Calculated properties

Q: What does LAK on r²SCAN geometries give for an In atom (neighbours O at 2.10, 2.14, 2.15, 2.19 and 2.28 Å; nearest metal Zn at 2.96 Å; 5.27 Å from the defect) at an O vacancy holding one H (charge 0; as H on metal; the missing O was bonded to 3 In and 1 Zn; nearest metals Zn at 1.8 Å, In at 2.2 Å, In at 2.4 Å, In at 2.6 Å and Zn at 3.0 Å) in amorphous InGaZnO4 (remark: not checked against measurements; a learned potential made the glass; it may ionize in a larger cell; the isotropic part lacks core polarization; this form is never the stable one in HSE06)?
A: The isotropic part of the ¹¹⁵In hyperfine tensor is 74.0 MHz, the smallest-magnitude principal value of the ¹¹⁵In hyperfine tensor is 73.0 MHz, the intermediate-magnitude principal value of the ¹¹⁵In hyperfine tensor is 73.0 MHz and the ¹¹⁵In HFCC (largest-magnitude principal component) is 76.0 MHz.

Task: estimate the HSE06 on r²SCAN geometries result for an In atom (neighbours O at 2.13, 2.17, 2.17, 2.18 and 2.26 Å; H at 2.13 Å; nearest metal In at 2.92 Å; 2.03 Å from the defect) at an O vacancy holding one H (charge 0; as H on metal; the missing O was bonded to 3 In; nearest metals In at 2.0 Å, In at 2.0 Å, In at 2.3 Å, Zn at 2.8 Å and Zn at 3.0 Å) in amorphous In-Ga-Zn-O (In:Ga:Zn = 4:2:3) (remark: not checked against measurements; a learned potential made the glass; it may ionize in a larger cell; this method's Ga and In couplings were 30 to 70% too small in two measured radicals; the isotropic part lacks core polarization; this form is never the stable one in HSE06).
Answer: isotropic part of the ¹¹⁵In hyperfine tensor 166 MHz, smallest-magnitude principal value of the ¹¹⁵In hyperfine tensor 152 MHz, intermediate-magnitude principal value of the ¹¹⁵In hyperfine tensor 155 MHz and ¹¹⁵In HFCC (largest-magnitude principal component) 191 MHz

Q: What does DFT-r2SCAN give for an In atom (neighbours O at 2.04, 2.09, 2.11, 2.13 and 2.24 Å; nearest metal Ga at 2.90 Å; 3.34 Å from the defect) at an O vacancy with one H 3.9 Å away (charge 0; as H on metal; the missing O was bonded to 1 In and 2 Ga; the metals nearest to the vacant site are Ga at 1.8 Å, In at 1.8 Å, Ga at 2.3 Å, In at 3.3 Å and Ga at 3.5 Å) in non-crystalline In-Ga oxide of metal composition In:Ga = 1:5 (remark: not checked against measurements; a learned potential made the glass; this method's Ga and In couplings were 30 to 70% too small in two measured radicals; the isotropic part lacks core polarization; this form is never the stable one in HSE06)?
A: The isotropic part of the ¹¹⁵In hyperfine tensor is -39.9 MHz, the smallest-magnitude principal value of the ¹¹⁵In hyperfine tensor is -39.0 MHz, the intermediate-magnitude principal value of the ¹¹⁵In hyperfine tensor is -39.7 MHz and the ¹¹⁵In HFCC (largest-magnitude principal component) is -41.1 MHz.